boron carbide (B4C) (Cm, No. 8), interstitial P / r2SCAN meta-GGA / nearest-neighbour P–B distance, charge state +1 1.83 Å